Calculations on a Ti–H defect pair (Ti_Ga–H_i) in β-gallium(III) oxide (C2/m) (charge +1, at a 6-fold site of Ga, C1 symmetry, local vibrational mode: the 2nd highest of 2, a bend or wag of H across its bond to O) with r2SCAN yield a change in harmonic vibrational frequency on ¹⁸O labelling of one ¹⁶O lying 0.98 Å from the H of the defect of -1.9 cm⁻¹. Calculations on N incorporated on the O sublattice (NO) in zircon-type ZrSiO4 (net spin 1 μB at charge +2 and 0 μB at charge +1, in a metastable form at charge +1) with r²SCAN + one-dimensional multiphonon theory with HSE06 coupling (remark: one charge is never the lowest (negative U); the same atoms are lower as another defect; from an extrapolated curve; such values missed their lab check badly, and real capture can be far faster) yield a direct multiphonon-emission cross section for valence-band hole capture at 300 K, q = +1 of 6.8e-19 cm².